DFT (r2SCAN) gives ordered Ga-for-Si substitution (1 per 16 Si sites) in silicon in Fd$\bar{3}$m, no. 227 (F$\bar{4}$3m Si$_{15}$Ga cell, zero net charge, (111)[11$\bar{2}$] shear deformation with all other strains free to relax) a shear stress (true) at 42% applied shear strain of 8.35 GPa and a shear stress (true) at 45.5% applied shear strain of 7.98 GPa.
ωB97M-V//ωB97X-D3(BJ) gives an intermediate of the gas-phase oxidative addition Mo(CH2CHCH2)Cp(CO) + H2 → MoH2(CH2CHCH2)Cp(CO) (singlet, with both the old and the new bonds) (remark: not checked against measurements) a relative enthalpy at 298 K (vs. separated reactants) of -79.1 kJ/mol.
LAK on r2SCAN geometries gives an In atom (bonded to 6 O; 3.94 Å from the defect) at interstitial H (charge -1; as H on metal; nearest metals Zn at 1.6 Å, In at 1.8 Å, In at 3.0 Å, Ga at 3.2 Å and In at 3.2 Å) in amorphous 4:1:1 indium-gallium-zinc oxide (remark: such values missed their lab check, which had only other elements; a learned potential made the glass; usually not the lowest form at this charge) an indium-115 quadrupolar coupling C_Q of 341 MHz.
r2SCAN+rVV10 on rescaled rev-vdW-DF2 geometries gives Zn_Co in CoSi(100) (Co/Si-terminated, site depth 0.9 Å) (Zn displaced from the lattice site after relaxation) (remark: the same calculation in rev-vdW-DF2 missed its lab check on pure metals; the slab may have a lower magnetic state) a segregation energy relative to the equivalent site 4.3 Å below the surface (negative if this site is favored) of -1.14 eV.
PBE0-D3(BJ)//ωB97X-D3(BJ) predicts that gaseous Ta(NMe2)5 (name: pentakis(dimethylamido)tantalum (PDMAT)) (remark: not checked against measurements) has a VIE of 6.69 eV and an adiabatic ionization energy (AIE) of 6.03 eV.
DFT (r2SCAN) gives an O atom (bonded to 2 In and 1 Zn; 3.24 Å from the defect) at an O vacancy holding one H (charge -1; as H on metal; the missing O was bonded to 3 In; nearest metals In at 1.8 Å, In at 2.0 Å, In at 2.5 Å, Zn at 2.6 Å and In at 3.6 Å) in amorphous 3:1:1 indium-gallium-zinc oxide (remark: not checked against measurements; a learned potential made the glass; metals trap two of the electrons, and in HSE06 such forms are almost never as stable as charge +1; without the cell's charged background, about 0.2 eV higher per unit of positive charge; with the core hole its sign may differ) an O 1s binding energy shift in the initial-state approximation, relative to the O mean in the pristine film of -0.23 eV and an initial-state O 1s core-level binding energy shift relative to the same atom in the defect-free structure of 0.07 eV.
DFT (r2SCAN) predicts that an O atom (bonded to 1 Ga and 2 Zn; to 1 Ga and 3 Zn without the defect; 3.82 Å from the defect) at interstitial H (charge +1; as a hydroxyl; nearest metals Zn at 2.4 Å, Ga at 2.5 Å, In at 2.6 Å, In at 2.7 Å and In at 2.7 Å) in amorphous In-Ga-Zn oxide (In:Ga:Zn = 2:1:1) (remark: not checked against measurements; a learned potential made the glass; without the cell's charged background, about 0.2 eV higher per unit of positive charge; with the core hole its sign may differ) has an O 1s binding energy shift in the initial-state approximation, relative to the O mean in the pristine film of 0.18 eV and an initial-state O 1s core-level binding energy shift relative to the same atom in the defect-free structure of -0.31 eV.
RPBE on r2SCAN+rVV10 geometries predicts that an isolated Au atom on suspended defect-free single-layer 2H-MoS$_2$, strained 6% biaxially in tension (remark: not checked against measurements) has a penetration barrier through the sheet from the landing site of 2.41 eV.
transition-state theory on ωB97M-V//PBE0-D3(BJ) with Lindemann falloff predicts that the gas-phase reaction Zn(C2H5)(dmap) → Zn(C2H5)(CH3) + CH3N(CH3)CH2CHO (dmap: 1-dimethylamino-2-propoxide) (remark: this method missed its lab check on main-group rates) has a log10 of the pressure-dependent rate constant in s⁻¹ at 300 °C and 100 Pa of N$_2$ of -4.6.
DFT (r2SCAN) gives wurtzite-type Al$_{0.75}$Sc$_{0.25}$N with gallium substituted on 8.33% of the cation sites ((0001) film with ε$_{xx}$ = ε$_{yy}$ = +2% in the film plane, one Al$_{32}$Sc$_{12}$Ga$_4$N$_{48}$ SQS supercell, all dipoles reversed together via the layered hexagonal structure) (remark: the same calculation in r2SCAN+rVV10 missed its lab check; real films switch at far lower fields) a homogeneous-switching coercive field from the path's steepest slope, forward of 20.5 MV/cm and an E$_c$ (intrinsic, max. path slope, backward) of 19.8 MV/cm.
r2SCAN+rVV10 with PBEsol's Born charges and ε∞ gives zinc-doped TiO$_2$ anatase (1 Zn in place of titanium and 1 vacant oxygen site in 16 formula units) (lowest arrangement found, stress-free, space group Pm, the ideal anatase cell's axes a ≤ b, single domain at 0 K and fixed strain) (remark: this method missed its lab check; the cell is polar, so this may be a frozen ferroelectric's response) a directionally averaged static relative permittivity ε$_r$ of 43.6, a zero-frequency relative permittivity along a of 50.9, an ε$_b$(0) of 55.7 and a static dielectric tensor component ε$_{cc}$ of 24.3.
scalar-relativistic r2SCAN gives a free pair of neutral xenon and bismuth atoms (lowest-lying state found, classical elastic scattering, repulsive part of the interaction, Bi initially at rest, vs. Xe lab kinetic energy) (remark: not checked against measurements) a cross-section for nuclear stopping at an energy of 163 eV of 514 eV Å², a cross-section for nuclear stopping at an energy of 488 eV of 975 eV Å², a cross-section for nuclear stopping at an energy of 1628 eV of 1860 eV Å² and a cross-section for nuclear stopping at an energy of 4885 eV of 3090 eV Å².
r2SCAN+rVV10 predicts that the reaction Si2H6(g) → SiH3* + SiH3* (dissociative adsorption) at the two atoms of one dimer (bare Ge and bare Ge) on otherwise H-covered Si(001) with a (2×1) reconstruction (lateral cell area of 2.36 nm²) has a zero-point vibrational contribution to the activation energy out of the adsorbed precursor state of -0.06 eV, a zero-point vibrational contribution to the energy of the activated complex, relative to the separated reactants of -0.04 eV, a ZPE shift of the initial-state adsorption energy (before reaction) of 0.03 eV and a ΔZPE of reaction (separated reactants → product) of 0.04 eV.
hybrid DFT (HSE06) gives O_i in a-In-Ga-Zn-O (In:Ga:Zn = 1:3:2) (at a site where it rests at charge 0 as a peroxide ion, with O bonded to Ga at 1.87 Å, Zn at 2.07 Å, and O bonded to In at 2.19 Å, In at 2.25 Å, Fermi level at the conduction band minimum, against ½O2) (remark: a learned potential made the glass; not checked against measurements, and a related check on crystals missed; one site in one model) an energy required to form the defect in charge state 0 of 1.03 eV and an energy required to form the defect in charge state -2 of -1.52 eV.
transition-state theory on HSE06-D3(BJ)//r2SCAN+rVV10 predicts that the reaction SiH4(g) → SiH3* + H* (dissociative adsorption) at the two atoms of one dimer (bare Ge and bare Ge) on clean Ge(001)-2×1, strained by −1.5% in its plane (2.48 nm² cell) (remark: r2SCAN+rVV10 missed its lab check on barriers) has a log10 of the gas-surface reaction rate in s⁻¹ per free site at a reactant gas pressure of 1 Torr and 300 °C of 1.0, a log10 of the gas-surface reaction rate in s⁻¹ per free site at a reactant gas pressure of 1 Torr and 400 °C of 1.3, a log10 of the gas-surface reaction rate in s⁻¹ per free site at a reactant gas pressure of 1 Torr and 500 °C of 1.6, a log10 of the rate constant in s⁻¹ from the adsorbed state at 300 °C of 6.6, a log10 of the rate constant in s⁻¹ from the adsorbed state at 400 °C of 7.4 and a log10 of the rate constant in s⁻¹ from the adsorbed state at 500 °C of 8.1.
r2SCAN+rVV10 predicts that a freestanding (100)-oriented HfO$_2$ thin film 6 cation layers thick, cut from the ferroelectric orthorhombic Pca2_1 phase (clean slab with relaxed in-plane lattice vectors, areas from the initial (as-cut) cell, polar axis along [001]) (remark: not checked against measurements; the film left that phase as it relaxed, and what it became depends on the search) has a mean bond length in cation plane 1 from each surface, averaged over both sides of 2.063 Å, a mean bond length in cation plane 2 from each surface, averaged over both sides of 2.112 Å and a mean bond length in cation plane 3 from each surface, averaged over both sides of 2.125 Å.
r2SCAN-D4//PBE0-D3(BJ) gives the gas-phase reaction Al(CH3CH(CH2)CH3)2I → Al(CH3CH(CH2)CH3)2 + I (remark: not checked against measurements) a reaction enthalpy Δ$_r$H at T = 298 K of 356.5 kJ/mol.
r2SCAN+rVV10 gives the reaction La* + 3 Cl* + 3 Hhfac(g) → La vacancy + La(hfac)3(g) + 3 HCl(g) at a top La atom (originally bonded to 8 Cl) on LaCl3(10-10) (1.96 nm² cell) (remark: this method missed its lab check on which materials etch) a total reaction energy per atom removed of 3.60 eV.
harmonic transition-state theory on rev-vdW-DF2 gives the reaction SiOC(CH3)(CHC(CH3)(O))* → acac* + Si* on Ni/Si-terminated NiSi(111) (acac: acetylacetonate) (remark: this method missed its lab check on barriers; the surface itself rearranges; the barrier may be too low, as DFT didn't follow the whole path) a log10 of the forward rate constant in s⁻¹ at 200 °C of 8.2, a log10 of the forward rate constant in s⁻¹ at 300 °C of 8.9, a log10 of the forward rate constant in s⁻¹ at 400 °C of 9.5 and a log10 of the site-normalized backward rate constant in s⁻¹ at unit coverages, 300 °C of 3.7.
CCSD(T)//ωB97X-D3(BJ) predicts that non-resonant production of the Te⁺/H⁻ ion pair by electron impact on gaseous TeH (remark: not checked against measurements) has a thermochemical threshold E$_{th}$(0 K) of 10.83 eV.
PBEsol on rescaled r2SCAN geometries gives a free-standing (001) slab, 1.18 nm thick, of niobium arsenide in I4$_1$md, no. 109 (8 atomic layers thick, inequivalent surfaces, Nb-terminated top covered by an ordered hydrogen overlayer at 8.3 atoms nm⁻², T = 300 K, current ∥ the more conductive in-plane ⟨100⟩ axis) (remark: not checked against measurements; functionals differ widely on its moments) a Sharvin conductance per width G$_{Sh}$/W at a Fermi-level offset of -0.2 eV of 7.41 G₀/nm, a Sharvin conductance per width G$_{Sh}$/W at a Fermi-level offset of -0.1 eV of 8.48 G₀/nm, a Sharvin conductance per width G$_{Sh}$/W at a Fermi-level offset of +0.1 eV of 5.40 G₀/nm and a Sharvin conductance per width G$_{Sh}$/W at a Fermi-level offset of +0.2 eV of 3.20 G₀/nm.
r2SCAN+rVV10 predicts that monoclinic (P21/c) ZrO2 with Ba on 6.25% of the cation sites and compensating vacancies on 3.12% of the O sites (stress-free, one quasi-random Zr30Ba2O62 cell) has an average Z*$_{Born}$(Ba) of 2.88 e, an average Z*$_{Born}$(Zr) of 5.26 e and an average Z*$_{Born}$(O) of -2.64 e.
rev-vdW-DF2 gives adsorbed SiI on the Si-terminated (011) facet of PtSi (axes chosen so that b < a < c) (remark: some starts fell apart, so it may be short-lived) a shortest bond from adsorbate Si to surface Si of 2.41 Å, a shortest adsorbate-to-substrate Si–Pt bond distance of 2.43 Å and a length of the Si–I bond in the adsorbed state of 2.49 Å.
detailed balance with unit sticking on r2SCAN+rVV10//rev-vdW-DF2 gives Al(N(CH3)2)2(CH3) adsorbed on Al-terminated Al3Ti(110) (remark: the same calculation in rev-vdW-DF2 missed its lab check on binding energies) a log10 k$_{des}$(200 °C) in s⁻¹ of -8.5, a log10 k$_{des}$(300 °C) in s⁻¹ of -3.4 and a log10 k$_{des}$(400 °C) in s⁻¹ of 0.1.